With GGA-PBEsol, we obtain for Ag2ZnAlTe4 (Fmm2) a N(E) within ~0.4 eV of EF of 0.414 states/eV per atom and an energy difference ΔE with respect to the I-4 ordered configuration of -0.946 meV atom⁻¹.

With SevenNet-0 (machine-learned potential), we obtain for trigonal SnB2O3F2 (P31m, No. 157) a Hill shear modulus of 31.35 GPa, a Hill-averaged Young's modulus of 77.44 GPa, a C11 of 171.4 GPa, a C12 of 51.39 GPa, a C13 of 14.55 GPa and a C33 of 43.23 GPa.